DFT results

Compound & Case & Theory & Remark & Result \\
\hline
clean a-InGaZnO$_4$ slab & reacted F2 (split into F (on Ga and Zn) and F (on Zn)), coverage 0.86 per nm² & r2SCAN on r2SCAN+rVV10 geometries & one small patch, and a learned potential made the glass; other products may be lower & adsorbate-induced VL shift vs. the surface before adsorption 0.12 eV \\
α-cristobalite SiO$_2$(101) with 4.9 Q3 silanols per nm² & etch step F2(g) → F (near the surface, with no covalent bond to it) + F (on the site's own Si), with none of the surface's bonds parted, where F isn't free, but shares its unpaired electron with O, 2.1 Å away (the first reaction of F2 near the Si-O back bond of (*O)3SiF), 1.63 nm² cell & r2SCAN+rVV10 & - & change in zero-point energy from the adsorbed state to the transition state -0.05 eV; ZPVE correction to the saddle-point energy relative to isolated reactants -0.03 eV; zero-point energy contribution to the adsorption energy prior to reaction 0.02 eV \\
(2×2)-O/Ru(0001) (0.25 ML, hcp hollow) & C atom (bonded to 2 H, N and C; C-N 1.41 Å, C-C 1.51 Å) of intact adsorbed NEt3, coverage 0.99 per nm² & PBEsol ΔSCF on r2SCAN+rVV10 geometries & its lab check passed, but had no case like this & Fermi-referenced C 1s XPS binding energy calibrated to a single measured peak 285.14 eV \\
Si(111) with a full layer of H, one on each top Si atom & etch step F2(g) → F (on a further H) + F (on a further Si), with the surface's Si-H parted, which frees HF (the first reaction of F2 near the Si-Si back bond of (*Si)3SiF), 1.15 nm² cell & ωB97M-V//r2SCAN+rVV10 & not checked against measurements & reaction energy ΔE$_r$ from the isolated reactants to the product -6.81 eV \\